First-principles data

At the r²SCAN+rVV10//rev-vdW-DF2 level, the reaction Zr(CH3)2Cp2* → Zr(CH3)2(Cp)* + (Cp)* on Si-terminated ZrSi2(021) (axes c < a < b) (remark: this method puts whole depositions too far uphill) shows a reaction energy at infinite separation of the adsorbed species of -0.30 eV.
According to HSE06-D3(BJ)//r²SCAN+rVV10, the reaction CH3* → CH2* + H* (decomposition of an adsorbed fragment; the group's H moves to a surface P atom that is three or more bonds from its site, and its C atom bonds to a surface In atom that is two bonds from its site) at two bonded surface atoms (In-CH3 and P-H) on otherwise clean InP(110) (1.47 nm² cell) (remark: not checked against measurements) has a ΔrE of 2.06 eV and a ΔE_rxn, product at the best site found of 1.21 eV.
At the RPBE//rev-vdW-DF2 level, SiBrCH3* → SiCH3* + Br* on Si-terminated HfSi(210) (b < c < a) (remark: not checked against measurements) shows a reaction energy at infinite separation of the adsorbed species of 0.12 eV.
At the rev-vdW-DF2 on r²SCAN+rVV10 geometries level, the reaction B-O + HBr → B-Br + H-O of one molecule with one B-O bond in BPSG with an atomic ratio B:P:Si = 3:2:14 (modeled as Si28B6P4O75) (at one 1.36 Å bond picked as typical, with the attacked B bonded to 3 O, and the leaving O to 1 B and 1 Si at an angle of 137° to the bond) (remark: the same calculation in r2SCAN+rVV10 missed its lab check on reaction energies; the glass is a bond-switching model; the attacked bond doesn't fully break) shows an E(product) − E(empty glass) − E(free molecule) of 0.61 eV.
At the r²SCAN+rVV10 level, the etch step (*Si)2(*SiH)CH + H(g) → (*Si)(*SiH)CH2 + *Si• (H• breaking the C-Si back bond, from the C side; C in place of the reacting Si atom) on (2×1)-reconstructed Si(100) surface with each dimer atom capped by a single H (1.18 nm² cell) (remark: not checked against measurements) shows a reaction energy from separated reactants to product of -1.61 eV.
According to RPBE//rev-vdW-DF2, the reaction Ti(CH3CH(CH3)O)2* → Ti(CH3CH(CH3)O)* + CH3CH(CH3)O* on Si/Ti-terminated Ti5Si3(0001) (remark: this method puts whole depositions too far uphill; the program warned about an electronic state) has a reaction energy at infinite separation of the adsorbed species of -0.18 eV.
According to PBE0-D3(BJ) on r²SCAN+rVV10 geometries, the reaction Si-C + H2S → Si-SH + H-C of one molecule with one Si-C bond in amorphous SiOCN with 11 at.% H (Si40O40N18C10H14 model) (at one 1.88 Å bond picked as typical, with the attacked Si bonded to 2 O, 1 N and 1 C, and the leaving C to 2 H and 2 Si at angles of 106°, 106° and 129° to the bond) (remark: the same calculation in r2SCAN+rVV10 missed its lab check on reaction energies; the glass is a bond-switching model) has an E(product) − E(empty glass) − E(free molecule) of 1.05 eV.
At the optB88-vdW//rev-vdW-DF2 level, the elementary step CH2CHCH2* → H* + CH2CHCH* on an Si-terminated MnP-type RhSi(011) slab (lattice setting b < a < c) carrying 10.1 preadsorbed Si per nm² (1.58 nm² cell) (remark: not checked against measurements; the surface itself rearranges; an adsorbed state may be short-lived; the search may have missed a lower arrangement of the layer) shows a reaction energy at infinite separation of the adsorbed species of -0.40 eV.